When a thin (100)-oriented layer of Tl2HSBr (about 12 Å thick (on the ordered crystal's own axes), with K for the outermost Tl) is calculated with DFT (r2SCAN), the electron affinity χ is 2.4 eV.
We ran SCAN+rVV10 on the (100) surface of CsCNSe [Pnma] (8.1 Å film) and found that its electron affinity χ is 1.3 eV.
When a (110)-oriented In2GeS surface [I-42d] (4.2 Å film) is calculated with WC, the electron affinity χ is 3.6 eV.
When an atomically thin sheet of PdP2S6 [C2] (1 layer) is calculated with HSE06+D3, the electron affinity χ is 5.2 eV.
We ran hybrid DFT (HSE06) on the (010) surface of Pb3Sn2SeTe4 [Imm2] (12.6 Å film) and found that its electron affinity χ is 3.4 eV.
When a (010)-oriented double perovskite MgLa2IrO6 surface (8.4 Å film) is calculated with DFT (r2SCAN), the electron affinity χ is 4.3 eV.
We ran HISS+SOC on a (100)-oriented CsKPdH4 surface [I-4m2] (6.1 Å film) and found that its electron affinity χ is 1.1 eV.
We ran r²SCAN+rVV10 on the (001) surface of Ni2PtF8 [C2/m] (4.2 Å film) (remark: not the ground state) and found that its electron affinity χ is 5.6 eV.